DFT results

Calculations on the (100) surface of Ti-Au compound TiAu₃ [I4/mmm] (4.3 Å film) with PET-OMat-S (machine-learned potential) yield a surface energy of 1.0 J/m2.
With DFT-PBEsol, we obtain for the (101̄0) surface of fully lithiated graphite (C₆Li) (11.2 Å film) (remark: doubtful: it includes the strain energy of another functional's geometry) a surface energy of 4.0 J/m2.